DFT results

We ran transition-state theory on r2SCAN+rVV10 (no better than guessing on published processes) on the initial uptake of bis(ethylcyclopentadienyl)ruthenium after the inhibitor acetic acid (100 Pa; a layer with a one-molecule gap in each cell wherever it stays) on adsorbate-free TiN(100) versus a-Si3N4 with coverages of 4.3 NH2 nm⁻² and 4.3 NH nm⁻² (precursor at 10 Pa) (remark: this method missed its lab check on sticking probabilities; first steps on ideal surfaces, not a film's selectivity; one patch of a glass that a learned potential made; the limits are for a further step that takes 1 s or no time; the slab has a lower form; this approach missed its lab check on selectivity; uptake on Si3N4 is rough; uptake on TiN(100) is rough) and found that its lower limit of the base-10 logarithm of the rate of uptake on TiN(100) relative to that on Si3N4 at 150 °C is 22.8 and its upper limit of lg(R_TiN(100)/R_Si3N4) at T = 150 °C is 31.5.